First-principles data

When PbNb2S6 in P-31m is calculated with SevenNet-l3i5 (machine-learned potential), the elastic constant C44 is 10.72 GPa, the Poisson's ratio (Hill average) is 0.329, the longitudinal speed of sound in a polycrystal is 3.282 km/s, the transverse speed of sound in a polycrystal is 1.658 km/s and the elastic Debye temperature is 190.7 K.

When Mg₂ScN in R3̄m is calculated with BEEF-vdW, the elastic constant C44 is 16.60 GPa, the Poisson's ratio (Hill average) is 0.304, the longitudinal speed of sound in a polycrystal is 6.226 km/s, the transverse speed of sound in a polycrystal is 3.301 km/s and the elastic Debye temperature is 421.2 K.

When Nb3CrAl2C2 in P3m1 is calculated with PET-OMat-S (machine-learned potential), the elastic constant C44 is 126.1 GPa, the Poisson's ratio (Hill average) is 0.232, the longitudinal speed of sound in a polycrystal is 7.014 km/s, the transverse speed of sound in a polycrystal is 4.145 km/s and the elastic Debye temperature is 567.7 K.

When YNi₄GaAl₂ in R3̄m is calculated with MACE-MPA-0 (machine-learned potential), the elastic constant C44 is 44.17 GPa, the Poisson's ratio (Hill average) is 0.322, the longitudinal speed of sound in a polycrystal is 5.128 km/s, the transverse speed of sound in a polycrystal is 2.627 km/s and the elastic Debye temperature is 357.7 K.

We ran PET-OMat-S (machine-learned potential) on Ba₅Al₆ in P6̄m2 and found that its elastic constant C44 is 9.74 GPa, its Poisson's ratio (Hill average) is 0.275, its longitudinal speed of sound in a polycrystal is 3.369 km/s, its transverse speed of sound in a polycrystal is 1.878 km/s and its elastic Debye temperature is 194.7 K.

When Rb₂Cd₂PBi in P4mm is calculated with PBEsol, the elastic constant C44 is 10.08 GPa, the Poisson's ratio (Hill average) is 0.257, the longitudinal speed of sound in a polycrystal is 2.674 km/s, the transverse speed of sound in a polycrystal is 1.529 km/s and the elastic Debye temperature is 161.4 K.

We ran PBEsol on Ba₂Zr₂O₅ in P4/mmm and found that its elastic constant C44 is 61.65 GPa, its Poisson's ratio (Hill average) is 0.242, its longitudinal speed of sound in a polycrystal is 5.892 km/s, its transverse speed of sound in a polycrystal is 3.437 km/s and its elastic Debye temperature is 451.4 K.

When In₅AlP₃Sb₃ in P3m1 is calculated with optPBE-vdW, the elastic constant C44 is 20.37 GPa, the Poisson's ratio (Hill average) is 0.285, the Vickers hardness (empirical estimate) is 3.452 GPa, the longitudinal speed of sound in a polycrystal is 3.987 km/s, the transverse speed of sound in a polycrystal is 2.186 km/s and the elastic Debye temperature is 231.9 K.

When Cd2ZnS3 in P3m1 is calculated with Stillinger-Weber (force field), the elastic constant C44 is 34.09 GPa, the Poisson's ratio (Hill average) is 0.272, the longitudinal speed of sound in a polycrystal is 5.215 km/s, the transverse speed of sound in a polycrystal is 2.919 km/s and the elastic Debye temperature is 340.3 K.

We ran PET-OMat-S (machine-learned potential) on Cr₂InC in P6₃/mmc and found that its elastic constant C44 is 74.71 GPa, its Poisson's ratio (Hill average) is 0.241, its longitudinal speed of sound in a polycrystal is 5.254 km/s, its transverse speed of sound in a polycrystal is 3.068 km/s and its elastic Debye temperature is 432.5 K.

We ran PET-OMat-S (machine-learned potential) on NaYIn2Cl6 in R3 and found that its elastic constant C44 is 6.01 GPa, its Poisson's ratio (Hill average) is 0.327, its longitudinal speed of sound in a polycrystal is 2.680 km/s, its transverse speed of sound in a polycrystal is 1.360 km/s and its elastic Debye temperature is 144.4 K.

When Ta3Si in I-4 is calculated with PET-MAD-S 1.6 (machine-learned potential), the elastic constant C44 is 76.25 GPa, the Poisson's ratio (Hill average) is 0.304, the longitudinal speed of sound in a polycrystal is 4.460 km/s, the transverse speed of sound in a polycrystal is 2.368 km/s and the elastic Debye temperature is 307.7 K.